First-principles data

According to r²SCAN, Nb6CP2(110) [C2/m] (9.5 Å thick layer) has a surface formation energy of 2.73 J m⁻².

According to TM, a Co-for-Pt substitution (CoPt) in PtNi3CuAl3 intermetallic [P4mm] (1 out of 4) (remark: doubtful: it includes the strain energy of another functional's geometry) has a substitution energy of 1.05 eV.

According to HSE, a (100) surface slab of Y4Ru3Ni intermetallic (thickness ≈ 7 Å, indexed as {110} in the underlying cubic cell, Co substituted for the outermost Ni) has a near-E_F spin polarization of 18.73 % and a largest on-site spin moment of 1.823 μ_B.

At the PET-OMat-S (machine-learned potential) level, the molybdenum nickel arsenide MoNiAs [P-62m] shows a lowest Γ-point phonon frequency excluding acoustic modes (imaginary reported as negative) of 137.1 cm⁻¹.